Computed values

Crystal; Space group; Case; Functional; Remark; Result
α-Al2O3; R-3c; Cl on O's site next to interstitial H, charge +2, C1 symmetry, local vibrational mode: the highest of 3, mainly a stretch of O-H; RPBE at r2SCAN's lattice; rough, as the stretch pulls hard on its neighbours; wave number within the harmonic approximation 3193 cm⁻¹
4H-SiC; P63mc; interstitial H next to interstitial O, 4H polytype, charge -1, Cs symmetry, local vibrational mode: the 3rd highest of 4; r2SCAN; the structure may be metastable in r2SCAN; "wave number within the harmonic approximation 1352 cm⁻¹; harmonic frequency with the defect's H replaced by D 1006 cm⁻¹"
bare β-Si3N4(0001); -; "gain peak (mostly the rock of CH3 bonded to C; the higher in wavenumber of 2 such) in the infrared difference spectrum (after less before, reacting groups only, field normal to the surface, 20 cm-1 line width) of the step Hf(NEtMe)4 → Hf(NEtMe)3* + NEtMe*, 1.5 nm² cell"; r2SCAN+rVV10; "such values missed their lab check in r2SCAN+rVV10; the product may have lower forms"; wave number (harmonic) 1219 cm⁻¹
monoclinic HfO₂; -; Nb–N defect pair (Nb_Hf–Nᵢ), charge 0, at a 3-fold site of O, C1 symmetry, local vibrational mode: the only one, mainly a stretch of O-N; RPBE at r2SCAN's lattice; "its lab check passed, but had no case like this; the structure may be metastable in r2SCAN"; wave number within the harmonic approximation 912 cm⁻¹
amorphous SiO₂ with a surface OH density of 4.1 nm⁻²; -; "band of the skeletal bend at CH bonded to two C (the 2nd highest in wavenumber of 3 such; one mode per cell) at the reacting site after the step O-H* + SiPh(OMe)3 → O-SiPh(OMe)2* + MeOH, 1.5 nm² cell"; r2SCAN+rVV10; "such values missed their lab check in r2SCAN+rVV10; one small patch, and a learned potential made the glass; the product may have lower forms"; "wave number (harmonic) 627 cm⁻¹; harmonic wavenumber with deuterium substituted for hydrogen 602 cm⁻¹"
(2×1)-reconstructed Ge(100) surface with each dimer atom capped by a single H; -; band of the antisymmetric C-H stretch of CH3 bonded to N (6 modes per cell) at the reacting site after the step Ge-H* + Hf(NEtMe)4 → Ge-Hf(NEtMe)3* + HNEtMe, 1.3 nm² cell; PBEsol; the product may have lower forms; intensity-weighted harmonic frequency ΣI_iω_i/ΣI_i 2903 cm⁻¹
(NH₂ + H)/Si(100)-(2×1) with one pair on every dimer and all pairs oriented alike along the row; -; band of the antisymmetric C-H stretch of CH3 bonded to Si (6 modes per cell) at the reacting site after the step N-H* + SiMe3(NMe2) → N-SiMe3* + HNMe2, 1.2 nm² cell; PBEsol; the product may have lower forms; intensity-weighted harmonic frequency ΣI_iω_i/ΣI_i 3030 cm⁻¹
beta-Ga2O3; C2/m; C on O's site next to Sn on Ga's site, charge -1, at a 4-fold site of O and a 6-fold site of Ga, C1 symmetry, local vibrational mode: the only one, mainly a stretch of Ga-C; RPBE at r2SCAN's lattice; its lab check passed, but had no case like this; wave number within the harmonic approximation 917 cm⁻¹